When trigonal InB₃N₃P in P3m1 is calculated with r2SCAN+rVV10, the N(E) within ~0.2 eV of EF is 0.272 states/eV per atom. We ran PET-OMat-S+D3(BJ) (machine-learned potential) on trigonal Ga₄TeSeS₂ in P3m1 and found that its cell volume per atom is 24 A^3/atom.